Computed values

optB88-vdW//rev-vdW-DF2 run on elementary step MoOBr₃* + * → MoOBr₂* + Br* on Mo(110) (remark: this method puts whole depositions too far uphill) finished: reaction energy (each species adsorbed separately) = -0.08 eV
RPBE//rev-vdW-DF2 run on carbon-depositing step CCHCHCH(C)O* → CCHCHCHO* + C* on the (101̄1) face of ruthenium (remark: not checked against measurements) finished: reaction energy (each species adsorbed separately) = -1.09 eV